DFT results

| crystal | symmetry | method | remark | enthalpy of mixing ΔH$_{mix}$ from the Immm end members BaMg$_{2}$S$_{3}$ and BaMg$_{2}$Se$_{3}$ [meV per atom] |
|---|---|---|---|---|
| BaMg$_{2}$Se$_{2}$S | Imm2 | optB86b-vdW | doubtful: it includes the strain energy of another functional's geometry | 1.201 |